Relaxed structures from a DFT study of an O vacancy near the interface of orthorhombic HfO2(100) on amorphous SiO2

They can include metastable forms and reference structures, such as a clean host or a free molecule. Learned potentials proposed many of the starting structures, and made any amorphous part.

A periodic cell (Hf50O173Si37, charge -2), relaxed in r2SCAN:
260
Lattice="11.2608 0 0 0.0512 11.2991 0 0 0 25.829" pbc="T T T"
O 9.649 7.991 0.009
O 11.152 10.222 0.003
O 6.677 1.096 0.143
O 2.882 6.011 0.173
O 4.935 7.627 0.226
O 9.256 1.918 0.282
O 0.344 6.775 0.326
O 7.232 8.871 0.288
O 4.843 4.131 0.404
O 2.434 10.928 0.388
Hf 2.37 1.859 0.953
Hf 9.072 4.127 0.962
Hf 1.094 4.97 0.982
Hf 11.264 8.595 1.194
Hf 3.552 9.326 1.155
Hf 4.626 5.852 1.322
Hf 6.782 10.725 1.305
Hf 10.396 0.617 1.424
Hf 5.866 2.801 1.38
Hf 8.199 7.406 1.414
O 10.865 3.691 1.839
O 8.742 10.713 1.751
O 4.167 1.636 1.857
O 6.574 6.2 1.852
O 1.863 8.379 1.869
O 0.908 1.102 2.393
O 7.666 3.329 2.392
O 2.022 3.409 2.391
O 5.314 10.049 2.42
O 8.867 5.593 2.575
O 9.908 7.902 2.554
O 11.012 10.207 2.647
O 6.42 1.055 2.727
O 3.197 5.558 2.668
O 4.167 7.862 2.656
O 0.715 6.088 2.937
O 5.297 4.101 2.974
O 7.489 8.627 3.008
O 3.017 10.569 2.969
O 9.75 1.618 3.095
Hf 0.311 2.813 3.602
Hf 7.04 5.12 3.639
Hf 2.42 7.29 3.612
Hf 4.418 0.609 3.688
Hf 9.276 9.66 3.71
Hf 7.904 1.786 4.004
Hf 3.463 4.037 4.045
Hf 10.279 6.252 4.022
Hf 5.629 8.6 3.964
Hf 1.308 10.91 3.968
O 10.32 4.198 4.513
O 5.828 6.537 4.473
O 1.23 8.718 4.48
O 8.064 11.019 4.51
O 7.244 3.541 4.993
O 9.52 8.062 5.046
O 5.002 10.345 5.048
O 0.379 1.299 5.056
O 2.717 5.807 5.125
O 1.727 3.501 5.174
O 8.434 5.786 5.206
O 3.911 8.063 5.231
O 10.669 10.328 5.238
O 6.221 1.232 5.333
O 4.692 4.374 5.707
O 0.157 6.487 5.739
O 6.898 8.78 5.701
O 9.085 1.996 5.766
O 2.364 10.923 5.789
Hf 2.334 1.692 6.057
Hf 0.092 8.593 6.22
Hf 9.039 4.027 6.265
Hf 4.553 6.363 6.256
Hf 6.833 10.827 6.28
Hf 5.668 2.797 6.534
Hf 10.338 0.632 6.596
Hf 1.365 5.086 6.649
Hf 8.089 7.388 6.574
Hf 3.644 9.619 6.625
O 10.879 3.933 7.145
O 6.393 6.23 7.113
O 1.915 8.454 7.12
O 4.06 1.636 7.2
O 8.643 10.77 7.166
O 0.85 1.135 7.598
O 9.866 7.921 7.625
O 7.565 3.408 7.67
O 3.152 5.646 7.681
O 5.41 10.176 7.677
O 8.74 5.644 7.812
O 11.012 10.157 7.785
O 1.962 3.429 7.946
O 4.268 7.936 7.857
O 6.475 1.127 7.963
O 0.76 6.214 8.347
O 7.507 8.512 8.346
O 9.726 1.732 8.422
O 5.201 3.906 8.39
O 3.08 10.704 8.417
Hf 6.898 5.159 8.838
Hf 2.488 7.388 8.849
Hf 9.2 9.693 8.841
Hf 4.714 0.614 8.949
Hf 0.197 2.858 8.899
Hf 10.16 6.39 9.145
Hf 1.213 10.808 9.102
Hf 7.873 1.915 9.279
Hf 3.402 4.02 9.309
Hf 5.685 8.657 9.279
O 1.208 8.728 9.637
O 5.666 6.548 9.675
O 10.279 4.322 9.808
O 8.224 11.2 9.94
O 3.501 1.936 9.975
O 0.603 1.217 10.114
O 2.713 5.804 10.244
O 9.562 8.131 10.216
O 10.664 10.338 10.316
O 5.117 10.406 10.277
O 7.257 3.69 10.375
O 8.368 5.943 10.361
O 3.866 8.151 10.527
O 6.145 1.438 10.605
O 1.586 3.518 10.626
O 4.627 4.271 11.049
O 11.261 6.543 10.999
O 6.968 8.902 10.969
O 9.09 2.195 11.136
O 2.247 10.814 11.108
Hf 9.009 4.249 11.438
Hf 4.454 6.361 11.412
Hf 0.139 8.639 11.395
Hf 2.161 1.553 11.486
Hf 9.953 0.419 11.624
Hf 6.724 10.921 11.637
Hf 1.227 5.25 11.812
Hf 8.219 7.52 11.804
Hf 5.897 3.031 12.065
O 6.373 6.314 12.14
Hf 3.361 9.475 12.234
O 1.821 8.222 12.29
O 10.805 3.982 12.495
O 0.272 1.474 12.615
O 8.457 11.032 12.565
O 3.003 5.785 12.804
O 3.476 1.014 12.934
O 9.879 8.155 12.86
O 10.981 10.294 12.889
O 8.776 5.774 12.951
O 6.097 1.256 13.111
O 4.617 7.698 13.15
O 5.176 10.344 13.061
O 1.896 3.272 13.242
O 7.46 3.77 13.202
Si 0.28 2.875 13.389
Si 6.099 7.185 13.547
O 7.296 8.219 13.539
O 4.551 3.413 13.58
Si 4.79 0.505 13.743
O 0.792 5.839 13.754
Si 10.326 9.269 13.97
Si 7.815 5.121 14.102
O 2.745 9.857 14.136
Si 3.164 3.506 14.35
Si 2.275 6.112 14.284
O 6.482 5.966 14.602
O 0.328 8.728 14.814
O 11.018 2.715 14.867
Si 1.912 8.919 15.125
O 9.201 9.615 15.092
O 2.885 4.878 15.152
O 2.55 7.425 15.162
O 4.76 0.677 15.38
O 8.711 4.965 15.445
O 2.843 2.349 15.453
O 0.408 0.311 15.949
Si 11.055 1.779 16.176
Si 4.093 1.832 16.328
O 9.503 7.355 16.409
O 5.038 3.164 16.504
O 9.504 1.567 16.593
Si 9.215 8.948 16.579
Si 9.404 5.766 16.676
O 1.845 9.523 16.659
O 10.803 5.023 17.033
Si 0.61 10.461 17.108
O 0.573 2.633 17.311
O 7.485 3.099 17.263
O 7.791 9.16 17.39
O 10.456 9.668 17.364
Si 6.024 3.599 17.705
O 3.675 1.407 17.847
Si 8.673 2.188 17.824
Si 11.067 3.821 18.101
O 6.08 5.173 18.117
O 8.619 5.57 18.063
O 0.945 11.285 18.469
O 8.013 0.983 18.662
O 9.707 3.113 18.677
Si 7.081 8.918 18.855
O 5.565 2.765 19.011
Si 7.331 5.815 18.967
O 5.467 9.056 19.154
Si 4.258 1.864 19.309
O 0.686 4.333 19.327
O 7.32 7.386 19.258
O 1.299 6.904 19.678
Si 8.432 0.103 19.946
O 7.799 9.946 19.878
Si 0.355 10.944 19.934
O 10.064 11.277 19.99
O 4.722 0.548 20.097
O 0.555 9.365 20.074
O 3.309 2.674 20.363
O 7.475 5.079 20.39
Si 1.181 5.439 20.365
O 3.097 8.74 20.405
Si 1.562 8.235 20.573
Si 4.708 8.791 20.591
O 2.652 5.104 20.907
O 1.001 0.484 21.105
O 5.1 4.37 21.175
O 7.993 0.896 21.256
O 5.211 7.443 21.334
Si 3.59 3.912 21.417
Si 4.699 0.197 21.685
Si 6.597 4.641 21.674
O 0.198 5.523 21.651
O 5.11 9.933 21.672
O 1.085 7.935 22.091
O 7.254 3.285 22.229
O 3.269 0.429 22.325
Si 7.245 1.691 22.413
Si 1.702 0.683 22.539
O 5.739 1.118 22.504
O 6.514 5.789 22.813
Si 0.469 6.614 22.835
Si 5.468 7.035 22.895
O 3.412 3.674 23.01
O 1.424 2.168 23.112
O 4.085 6.679 23.624
O 1.241 10.902 23.634
O 10.363 6.767 23.667
O 6.161 8.239 23.747
O 8.072 1.414 23.771
O 1.636 6.197 23.845
Si 2.535 2.863 24.125
Si 2.833 6.961 24.669
O 3.324 1.738 24.946
O 2.651 8.49 25.131
Si 1.141 11.072 25.231
Si 7.878 1.941 25.267
Si 10.15 6.439 25.267
Si 5.854 8.687 25.264
O 1.875 3.59 25.462
O 10.64 4.79 25.503
O 7.399 3.444 25.599
O 5.176 10.111 25.639
O 0.573 1.245 25.72
O 8.602 5.9 25.802

A periodic cell (Hf50O173Si37, charge -2), relaxed in r2SCAN:
260
Lattice="11.2608 0 0 0.0512 11.2991 0 0 0 25.829" pbc="T T T"
O 11.161 10.25 0.021
O 6.675 1.094 0.151
O 9.259 1.917 0.261
O 2.853 6.026 0.307
O 0.304 6.781 0.346
O 4.905 7.636 0.268
O 7.22 8.873 0.276
O 4.865 4.197 0.416
O 2.454 10.959 0.393
Hf 9.056 4.144 0.926
Hf 1.036 4.952 0.921
Hf 2.373 1.876 0.954
Hf 11.27 8.614 1.199
Hf 3.55 9.335 1.19
Hf 6.79 10.707 1.303
Hf 10.401 0.643 1.428
Hf 5.896 2.851 1.356
Hf 4.618 5.865 1.449
Hf 8.208 7.435 1.411
O 8.754 10.74 1.74
O 10.823 3.695 1.815
O 6.584 6.257 1.867
O 1.849 8.436 1.907
O 4.103 1.924 2.073
O 1.958 3.471 2.306
O 0.923 1.122 2.402
O 7.705 3.323 2.364
O 5.313 10.052 2.418
O 8.878 5.614 2.552
O 9.917 7.924 2.553
O 6.394 1.064 2.709
O 4.148 7.871 2.67
O 11.018 10.232 2.659
O 5.392 4.144 2.93
O 3.317 5.517 2.92
O 0.731 6.09 2.933
O 7.5 8.681 2.983
O 3.042 10.668 2.981
O 9.762 1.627 3.103
Hf 0.309 2.855 3.598
Hf 7.071 5.153 3.63
Hf 2.413 7.247 3.641
Hf 9.28 9.682 3.712
Hf 4.526 0.639 3.775
Hf 3.54 3.589 3.823
Hf 7.91 1.799 3.992
Hf 10.286 6.27 4.017
Hf 5.641 8.604 3.969
Hf 1.318 10.921 3.961
O 10.318 4.208 4.5
O 5.867 6.553 4.48
O 1.25 8.756 4.507
O 8.073 11.047 4.505
O 0.41 1.333 5.045
O 7.233 3.557 4.978
O 9.508 8.09 5.034
O 1.798 3.581 5.13
O 5.036 10.348 5.06
O 8.446 5.795 5.199
O 3.981 8.1 5.236
O 10.679 10.351 5.242
O 6.223 1.226 5.321
O 2.565 6.098 5.342
O 4.541 4.34 5.606
O 9.082 2.01 5.749
O 6.927 8.802 5.688
O 2.444 11.026 5.734
O 0.055 6.489 5.774
Hf 2.29 1.777 6.15
Hf 4.5 6.326 6.2
Hf 0.082 8.596 6.223
Hf 9.04 4.043 6.267
Hf 6.839 10.833 6.292
Hf 5.641 2.848 6.459
Hf 10.321 0.64 6.584
Hf 1.374 5.118 6.641
Hf 8.075 7.389 6.564
Hf 3.641 9.633 6.613
O 10.875 3.915 7.13
O 6.371 6.215 7.093
O 1.899 8.528 7.142
O 4.065 1.673 7.169
O 8.65 10.781 7.163
O 0.832 1.123 7.577
O 9.844 7.933 7.629
O 7.566 3.413 7.651
O 3.174 5.614 7.745
O 5.397 10.18 7.664
O 8.734 5.65 7.807
O 10.997 10.162 7.79
O 6.48 1.123 7.941
O 1.97 3.387 7.894
O 4.244 7.944 7.851
O 0.76 6.235 8.344
O 7.491 8.523 8.335
O 9.723 1.733 8.415
O 5.199 3.908 8.351
O 3.072 10.748 8.393
Hf 6.881 5.164 8.815
Hf 2.49 7.393 8.847
Hf 9.194 9.695 8.841
Hf 4.719 0.631 8.927
Hf 0.185 2.863 8.889
Hf 10.151 6.4 9.14
Hf 1.212 10.789 9.1
Hf 7.862 1.924 9.259
Hf 3.4 4.042 9.288
Hf 5.671 8.658 9.265
O 5.657 6.553 9.67
O 1.207 8.727 9.651
O 10.276 4.326 9.795
O 8.22 11.206 9.936
O 3.502 1.942 9.958
O 0.613 1.214 10.087
O 9.554 8.137 10.217
O 5.12 10.419 10.249
O 2.7 5.818 10.257
O 10.658 10.339 10.321
O 7.253 3.695 10.361
O 8.364 5.948 10.355
O 3.862 8.161 10.53
O 6.14 1.448 10.582
O 1.577 3.527 10.591
O 4.623 4.277 11.021
O 11.248 6.543 11
O 6.955 8.902 10.963
O 9.087 2.199 11.123
O 2.246 10.813 11.103
Hf 9.005 4.252 11.428
Hf 4.447 6.368 11.409
Hf 0.127 8.639 11.401
Hf 2.162 1.555 11.461
Hf 9.936 0.419 11.621
Hf 6.717 10.924 11.616
Hf 1.222 5.252 11.804
Hf 8.209 7.521 11.801
Hf 5.895 3.038 12.043
O 6.367 6.309 12.139
Hf 3.349 9.475 12.24
O 1.81 8.222 12.298
O 10.8 3.977 12.49
O 0.27 1.473 12.594
O 8.443 11.033 12.56
O 3 5.782 12.8
O 3.468 1.015 12.923
O 8.773 5.774 12.945
O 9.869 8.155 12.864
O 10.967 10.297 12.896
O 5.169 10.347 13.045
O 6.09 1.26 13.084
O 1.899 3.27 13.217
O 7.459 3.768 13.189
O 4.612 7.695 13.152
Si 0.284 2.868 13.377
Si 6.094 7.178 13.547
O 7.289 8.214 13.538
O 4.552 3.418 13.562
Si 4.787 0.509 13.725
O 0.788 5.834 13.749
Si 10.318 9.266 13.975
Si 7.814 5.115 14.095
O 2.741 9.854 14.144
Si 3.164 3.503 14.331
Si 2.271 6.105 14.278
O 6.483 5.959 14.6
O 0.324 8.726 14.816
O 11.06 2.701 14.868
O 2.88 4.869 15.143
Si 1.909 8.909 15.127
O 9.198 9.604 15.105
O 2.546 7.416 15.159
O 4.768 0.681 15.362
O 2.849 2.347 15.438
O 8.713 4.952 15.438
O 0.427 0.299 15.978
Si 11.08 1.772 16.181
Si 4.097 1.829 16.316
O 9.515 7.335 16.408
O 5.04 3.16 16.51
O 9.521 1.57 16.578
Si 9.222 8.927 16.587
Si 9.408 5.747 16.672
O 1.848 9.497 16.667
O 10.805 5 17.034
Si 0.62 10.437 17.126
O 0.587 2.621 17.329
O 7.492 3.079 17.261
O 7.8 9.125 17.404
O 10.461 9.648 17.377
Si 6.033 3.573 17.714
O 3.673 1.391 17.831
Si 8.685 2.17 17.816
Si 11.069 3.808 18.113
O 8.622 5.552 18.06
O 6.09 5.141 18.152
O 0.966 11.232 18.499
O 8.037 0.95 18.641
O 9.709 3.093 18.682
Si 7.096 8.887 18.872
O 5.58 2.712 19.006
Si 7.35 5.789 18.986
O 5.482 9.008 19.17
Si 4.261 1.826 19.296
O 0.671 4.333 19.348
O 7.342 7.359 19.29
O 1.306 6.894 19.71
Si 8.444 0.087 19.94
O 7.811 9.929 19.883
Si 0.364 10.919 19.965
O 10.075 11.265 20.004
O 4.701 0.499 20.081
O 0.546 9.343 20.16
O 3.326 2.644 20.36
O 7.511 5.061 20.413
Si 1.197 5.424 20.387
O 3.107 8.75 20.399
Si 1.587 8.22 20.607
Si 4.717 8.761 20.606
O 2.678 5.077 20.894
O 1.013 0.483 21.119
O 5.128 4.346 21.144
O 7.995 0.899 21.236
Si 3.622 3.888 21.399
O 5.159 7.406 21.375
Si 4.712 0.163 21.672
Si 6.611 4.626 21.684
O 0.25 5.497 21.699
O 5.151 9.906 21.671
O 1.185 7.89 22.14
O 7.265 3.273 22.25
O 3.288 0.367 22.339
Si 7.248 1.677 22.404
Si 1.728 0.659 22.547
O 5.738 1.113 22.474
O 6.496 5.764 22.829
Si 0.519 6.593 22.88
Si 5.438 6.998 22.934
O 3.467 3.658 22.998
O 1.492 2.145 23.129
O 4.077 6.631 23.703
O 10.389 6.8 23.661
O 1.248 10.895 23.65
O 8.062 1.374 23.765
O 6.127 8.215 23.769
O 1.638 6.162 23.943
Si 2.6 2.86 24.126
Si 2.84 6.941 24.761
O 3.406 1.775 24.995
O 2.63 8.48 25.177
Si 1.151 11.087 25.244
Si 7.876 1.922 25.256
Si 10.13 6.474 25.253
Si 5.824 8.678 25.282
O 1.89 3.592 25.429
O 10.614 4.802 25.453
O 7.398 3.435 25.562
O 5.163 10.115 25.644
O 0.59 1.269 25.719
O 8.589 5.931 25.784
O 9.642 8.028 25.823

A periodic cell (Hf50O173Si37, charge -1, net moment 1 μB), relaxed in r2SCAN:
260
Lattice="11.2608 0 0 0.0512 11.2991 0 0 0 25.829" pbc="T T T"
O 9.657 7.988 0.014
O 11.158 10.225 0.024
O 6.692 1.093 0.152
O 2.889 6.013 0.172
O 4.942 7.635 0.234
O 9.267 1.914 0.298
O 0.353 6.774 0.334
O 7.242 8.866 0.284
O 4.858 4.137 0.404
O 2.442 10.924 0.394
Hf 2.384 1.848 0.951
Hf 9.085 4.124 0.961
Hf 1.109 4.974 0.984
Hf 3.556 9.315 1.136
Hf 11.267 8.591 1.2
Hf 4.632 5.856 1.316
Hf 6.792 10.71 1.292
Hf 10.413 0.615 1.437
Hf 5.875 2.801 1.37
Hf 8.206 7.403 1.411
O 4.189 1.621 1.832
O 10.877 3.688 1.848
O 8.751 10.711 1.76
O 6.579 6.204 1.861
O 1.866 8.396 1.886
O 0.929 1.098 2.429
O 7.671 3.328 2.41
O 2.028 3.387 2.428
O 5.317 10.051 2.417
O 3.184 5.553 2.65
O 8.877 5.59 2.578
O 9.907 7.906 2.561
O 6.438 1.042 2.732
O 4.167 7.859 2.66
O 11.015 10.204 2.669
O 0.718 6.097 2.946
O 5.3 4.105 2.974
O 7.489 8.628 3.011
O 3.025 10.613 2.996
O 9.758 1.621 3.111
Hf 0.295 2.821 3.611
Hf 7.048 5.119 3.633
Hf 2.421 7.29 3.618
Hf 4.495 0.595 3.661
Hf 9.265 9.663 3.715
Hf 7.909 1.798 4.007
Hf 3.454 4.031 4.006
Hf 10.278 6.268 4.024
Hf 5.631 8.586 3.966
Hf 1.302 10.885 3.983
O 10.325 4.204 4.525
O 5.819 6.514 4.482
O 1.241 8.729 4.493
O 8.062 11.036 4.522
O 7.25 3.552 5.022
O 5.01 10.336 5.041
O 0.418 1.293 5.053
O 2.729 5.797 5.117
O 9.525 8.065 5.052
O 1.74 3.487 5.197
O 8.441 5.791 5.206
O 3.918 8.048 5.241
O 10.666 10.328 5.248
O 6.175 1.26 5.321
O 4.656 4.282 5.715
O 0.169 6.49 5.739
O 6.903 8.781 5.7
O 9.088 2.004 5.77
O 2.369 10.951 5.799
Hf 2.295 1.719 6.201
Hf 0.087 8.593 6.238
Hf 9.062 4.047 6.274
Hf 4.554 6.328 6.255
Hf 6.822 10.836 6.273
Hf 10.317 0.623 6.597
Hf 5.787 2.843 6.595
Hf 1.372 5.084 6.644
Hf 8.087 7.387 6.579
Hf 3.641 9.615 6.618
O 4.097 1.67 7.142
O 6.395 6.196 7.107
O 1.913 8.465 7.131
O 10.895 3.928 7.15
O 8.634 10.765 7.166
O 0.826 1.119 7.599
O 9.867 7.915 7.628
O 7.584 3.411 7.682
O 3.154 5.625 7.683
O 5.404 10.179 7.666
O 8.748 5.642 7.816
O 4.268 7.925 7.849
O 11.002 10.154 7.796
O 1.979 3.377 7.924
O 6.488 1.136 7.953
O 0.767 6.202 8.348
O 7.503 8.499 8.343
O 9.728 1.729 8.426
O 5.221 3.902 8.409
O 3.074 10.738 8.396
Hf 4.72 0.618 8.938
Hf 0.19 2.858 8.918
Hf 6.913 5.173 8.87
Hf 2.493 7.381 8.856
Hf 9.193 9.687 8.852
Hf 1.213 10.784 9.121
Hf 10.168 6.387 9.155
Hf 7.886 1.907 9.309
Hf 3.408 4.014 9.318
Hf 5.682 8.656 9.28
O 1.209 8.717 9.643
O 5.668 6.548 9.675
O 10.274 4.315 9.81
O 8.221 11.197 9.937
O 3.502 1.931 9.958
O 0.611 1.208 10.106
O 2.717 5.8 10.245
O 9.563 8.127 10.219
O 10.662 10.331 10.329
O 5.126 10.416 10.254
O 7.266 3.688 10.383
O 8.372 5.941 10.368
O 3.869 8.151 10.522
O 6.146 1.438 10.602
O 1.589 3.515 10.612
O 4.627 4.267 11.046
O 11.26 6.533 11.004
O 6.964 8.9 10.962
O 9.097 2.187 11.143
O 2.248 10.804 11.108
Hf 4.45 6.362 11.419
Hf 0.134 8.629 11.41
Hf 2.167 1.544 11.486
Hf 9.01 4.247 11.457
Hf 9.959 0.407 11.644
Hf 6.719 10.916 11.64
Hf 1.231 5.245 11.825
Hf 8.215 7.521 11.815
Hf 5.897 3.029 12.079
O 6.369 6.314 12.141
O 1.822 8.205 12.288
Hf 3.354 9.465 12.258
O 10.812 3.972 12.494
O 0.285 1.468 12.61
O 8.453 11.022 12.562
O 3.008 5.78 12.809
O 3.481 1.006 12.928
O 9.876 8.151 12.866
O 10.982 10.285 12.902
O 8.773 5.774 12.956
O 6.098 1.25 13.109
O 4.613 7.7 13.148
O 5.176 10.34 13.057
O 1.902 3.268 13.239
O 7.465 3.769 13.204
Si 0.287 2.865 13.394
O 7.289 8.221 13.537
O 4.552 3.408 13.579
Si 6.095 7.183 13.552
Si 4.792 0.5 13.748
O 0.797 5.831 13.758
Si 10.326 9.258 13.986
Si 7.815 5.119 14.114
O 2.736 9.848 14.144
Si 2.279 6.104 14.294
Si 3.167 3.496 14.357
O 6.479 5.964 14.602
O 0.33 8.708 14.816
O 11.016 2.699 14.864
Si 1.909 8.909 15.143
O 9.2 9.608 15.101
O 2.887 4.869 15.157
O 2.557 7.419 15.167
O 4.761 0.668 15.38
O 2.846 2.335 15.451
O 8.711 4.963 15.452
O 0.407 0.301 15.954
Si 11.053 1.769 16.182
Si 4.094 1.823 16.337
O 9.502 7.35 16.411
O 5.037 3.155 16.505
O 9.501 1.56 16.594
Si 9.212 8.942 16.591
Si 9.405 5.763 16.686
O 1.841 9.514 16.67
O 10.804 5.017 17.035
Si 0.608 10.457 17.12
O 0.574 2.628 17.308
O 7.483 3.093 17.265
O 7.789 9.153 17.397
O 10.455 9.662 17.371
Si 6.023 3.593 17.708
Si 8.671 2.181 17.828
O 3.675 1.397 17.853
Si 11.067 3.813 18.103
O 6.079 5.167 18.117
O 8.619 5.567 18.071
O 0.944 11.283 18.477
O 8.011 0.977 18.666
O 9.707 3.106 18.678
Si 7.079 8.913 18.864
O 5.56 2.761 19.014
Si 7.328 5.809 18.972
O 5.466 9.058 19.159
Si 4.255 1.859 19.316
O 0.689 4.325 19.328
O 7.313 7.38 19.265
O 1.292 6.9 19.679
O 7.802 9.939 19.885
Si 0.353 10.942 19.942
Si 8.431 0.098 19.951
O 10.063 11.278 19.998
O 4.724 0.548 20.112
O 0.55 9.362 20.082
O 3.302 2.67 20.367
O 7.473 5.068 20.393
Si 1.18 5.434 20.364
O 3.093 8.735 20.403
Si 1.56 8.231 20.571
Si 4.704 8.79 20.591
O 2.651 5.105 20.91
O 1.003 0.48 21.113
O 5.098 4.36 21.183
O 7.992 0.891 21.262
O 5.208 7.439 21.332
Si 3.586 3.909 21.416
Si 4.7 0.193 21.697
Si 6.596 4.631 21.677
O 0.199 5.516 21.653
O 5.098 9.926 21.683
O 1.091 7.929 22.094
O 7.251 3.278 22.243
O 3.27 0.435 22.342
Si 7.247 1.684 22.419
Si 1.702 0.681 22.544
O 5.745 1.103 22.524
O 6.512 5.782 22.816
Si 0.471 6.609 22.83
Si 5.472 7.03 22.887
O 3.403 3.676 23.014
O 1.416 2.161 23.131
O 4.089 6.687 23.629
O 1.241 10.898 23.644
O 10.368 6.761 23.672
O 6.171 8.23 23.744
O 8.085 1.41 23.777
O 1.633 6.196 23.852
Si 2.535 2.862 24.126
Si 2.834 6.959 24.662
O 3.327 1.738 24.951
O 2.655 8.487 25.145
Si 1.145 11.069 25.236
Si 7.894 1.934 25.27
Si 10.158 6.437 25.267
Si 5.864 8.684 25.254
O 1.885 3.584 25.481
O 10.651 4.789 25.515
O 7.412 3.437 25.614
O 5.188 10.109 25.634
O 0.581 1.24 25.741
O 8.61 5.896 25.807
